r2SCAN run on rhombohedral Y3RuZn8 (space group No. 160) finished: mean Bader charge (Y) = 1.51 e, mean Bader charge (Ru) = -0.81 e, mean Bader charge (Zn) = -0.47 e